DFT results

[SevenNet-0 (machine-learned potential)] MgZn4S5 in R3m (remark: without LO-TO splitting): top zone-centre optical mode = 339 cm^-1
[PBEsol] tetragonal ordered MgSe0.25Te0.75 in P-4m2 (remark: without LO-TO splitting): top zone-centre optical mode = 290 cm^-1